{"compound": "Cd1 S3 Zn2", "space_group": "P31m, No. 157", "system": "(10-10) facet, d_slab = 11.7 Å", "method": "HSE", "mean distance to the nearest neighbour [Å]": 2.344, "distance between the film's outermost nuclei [Å]": 10.12, "shortest distance between two atoms [Å]": 2.261}
{"compound": "Bi4 Pt3 Te2", "space_group": "P31m, No. 157", "system": "(10-10) facet, d_slab = 6.1 Å", "method": "r²SCAN", "mean distance to the nearest neighbour [Å]": 2.680, "distance between the film's outermost nuclei [Å]": 4.658, "shortest distance between two atoms [Å]": 2.635}
{"compound": "RuNi2Cu2", "space_group": "R-3m", "system": "(10-11) surface, 6.6 Å film", "method": "r²SCAN", "mean distance to the nearest neighbour [Å]": 2.448, "distance between the film's outermost nuclei [Å]": 5.920, "shortest distance between two atoms [Å]": 2.422}
{"compound": "Al2 Mg1 Pd1 Pt2 Zr3", "space_group": "Amm2, No. 38", "system": "(110) facet, d_slab = 6.9 Å", "method": "r²SCAN", "mean distance to the nearest neighbour [Å]": 2.607, "distance between the film's outermost nuclei [Å]": 6.297, "shortest distance between two atoms [Å]": 2.462}
{"compound": "Co1 Hf1 Si2 Zr1", "space_group": "I-4m2, No. 119", "system": "(100) facet, d_slab = 7.6 Å", "method": "GGA-PBEsol", "mean distance to the nearest neighbour [Å]": 2.444, "distance between the film's outermost nuclei [Å]": 6.325, "shortest distance between two atoms [Å]": 2.255}
{"compound": "CoNi2Cu", "space_group": "R-3m", "system": "(11-20) surface, 3.7 Å film", "method": "r²SCAN", "mean distance to the nearest neighbour [Å]": 2.334, "distance between the film's outermost nuclei [Å]": 2.434, "shortest distance between two atoms [Å]": 2.191}
{"compound": "Mo1 Nb2 Zn1", "space_group": "P4/mmm, No. 123", "system": "(110) facet, d_slab = 4.6 Å", "method": "r²SCAN", "mean distance to the nearest neighbour [Å]": 2.607, "distance between the film's outermost nuclei [Å]": 2.981, "shortest distance between two atoms [Å]": 2.536}
{"compound": "Al1 Co2 Zr2", "space_group": "Immm, No. 71", "system": "(010) facet, d_slab = 7.8 Å", "method": "r²SCAN", "mean distance to the nearest neighbour [Å]": 2.407, "distance between the film's outermost nuclei [Å]": 6.993, "shortest distance between two atoms [Å]": 2.143}
{"compound": "Pt1 V11", "space_group": "Immm, No. 71", "system": "(001) facet, d_slab = 6.2 Å", "method": "r²SCAN", "mean distance to the nearest neighbour [Å]": 2.520, "distance between the film's outermost nuclei [Å]": 4.202, "shortest distance between two atoms [Å]": 2.450}
{"compound": "YCo2In", "space_group": "Pmma", "system": "(001) surface, 7.1 Å film", "method": "GGA-PBEsol", "mean distance to the nearest neighbour [Å]": 2.508, "distance between the film's outermost nuclei [Å]": 4.858, "shortest distance between two atoms [Å]": 2.381}
{"compound": "Ag1 Cu1 In1 Pd2", "space_group": "R3m, No. 160", "system": "(11-20) facet, d_slab = 8.7 Å", "method": "r²SCAN", "remark": "doubtful: the cells may differ in a second way, such as a distortion that only some of them made, so their differences needn't come from the stated change", "mean distance to the nearest neighbour [Å]": 2.584, "distance between the film's outermost nuclei [Å]": 9.098}
{"compound": "Ga2 Ir2 La1 Sr1", "space_group": "P-3m1, No. 164", "system": "(11-20) facet, d_slab = 8.6 Å", "method": "r²SCAN", "mean distance to the nearest neighbour [Å]": 2.636, "distance between the film's outermost nuclei [Å]": 6.400, "shortest distance between two atoms [Å]": 2.460}
{"compound": "Al3 Ga2 Ru1 Sc3", "space_group": "P-62m, No. 189", "system": "(10-10) facet, d_slab = 11.4 Å", "method": "r²SCAN", "mean distance to the nearest neighbour [Å]": 2.628, "distance between the film's outermost nuclei [Å]": 10.24, "shortest distance between two atoms [Å]": 2.519}
{"compound": "Ni1 O3 Sr1", "space_group": "Pnma, No. 62", "system": "(001) facet, d_slab = 8.0 Å", "method": "r²SCAN", "mean distance to the nearest neighbour [Å]": 1.961, "distance between the film's outermost nuclei [Å]": 7.575, "shortest distance between two atoms [Å]": 1.716}
{"compound": "Co1 P2 Ru1", "space_group": "P2_1/m, No. 11", "system": "(001) facet, d_slab = 17.3 Å", "method": "r²SCAN", "mean distance to the nearest neighbour [Å]": 2.235, "distance between the film's outermost nuclei [Å]": 16.46, "shortest distance between two atoms [Å]": 2.131}
{"compound": "Au2 Ba5 Rh1", "space_group": "Pbam, No. 55", "system": "(100) facet, d_slab = 9.0 Å", "method": "r²SCAN", "mean distance to the nearest neighbour [Å]": 3.165, "distance between the film's outermost nuclei [Å]": 7.905, "shortest distance between two atoms [Å]": 2.930}